At the B2GP-PLYP-D3(BJ)//ωB97X-D3(BJ) level, gaseous ScI2(OH) (name: hydroxodiiodoscandium) (remark: not checked against measurements) shows an IE_v of 9.30 eV, an adiabatic IP (cation undergoes rearrangement) of 8.88 eV and an AEA of 1.46 eV.

At the ωB97M-V//ωB97X-D3(BJ) level, gaseous AlF3(C2H4) (name: (ethylene)trifluoroaluminium) (remark: not checked against measurements) shows an IE_v of 12.39 eV, an adiabatic IP (cation fragments into a weakly bound complex) of 10.53 eV, an adiabatic EA with rearrangement of the anion of 1.35 eV and an anion VDE (rearranged anion structure) of 2.73 eV.